Computed values

## Al3 Au2 Ni1 Sc2 Zr1, thin film exposing the (010) face, film thickness ca. 12 Å, Miller–Bravais indices {10-10} in the hexagonal parent, Cu substitution at the outermost Au positions
PBEsol results
E<sub>vac</sub> − E<sub>F</sub>: 3.64 eV

## (100)-oriented Cu1 Se1 Y2 surface [Cmcm, No. 63], 11.6 Å slab
LDA results
E<sub>vac</sub> − E<sub>F</sub>: 3.11 eV

## (0001)-oriented nickel monoselenide surface [P6<sub>3</sub>/m, No. 176], 5.6 Å slab
PBEsol results
E<sub>vac</sub> − E<sub>F</sub>: 5.03 eV

## MnAsS4, Si substituting for As in a sheet, 1 in 6
PBEsol results
E<sub>vac</sub> − E<sub>F</sub>: 5.60 eV